Computed values

Q: What does DFT-r2SCAN give for Sr4BiO7 [P21]?
A: The calculated direct gap E_g^dir is 1.14 eV and the calculated energy gap including spin-orbit interaction is 1.13 eV.

Task: estimate the r2SCAN+rVV10 result for tetragonal Ba5 Pt1 Se4 [I4/mmm].
Answer: rms vibrational amplitude of barium along a single axis at T = 0 K 0.040 angstrom, rms vibrational amplitude of platinum along a single axis at T = 0 K 0.042 angstrom and rms vibrational amplitude of selenium along a single axis at T = 0 K 0.046 angstrom

Q: What does r2SCAN and r2SCAN+rVV10 give for Cd4TeSe3 [P-43m] (remark: signs depend on the cell's orientation)?
A: The linear EO (Pockels) coefficient r41 is 4.16 pm/V.

Task: estimate the HSE06 + SOC result for p-type carriers in monoclinic C3 Mg2 [C2/m].
Answer: peak relaxation-time-normalized power factor at 300 K 24 ×10¹⁰ W/(m K² s), peak relaxation-time-normalized power factor at 600 K 62 ×10¹⁰ W/(m K² s) and peak relaxation-time-normalized power factor at 900 K 95 ×10¹⁰ W/(m K² s)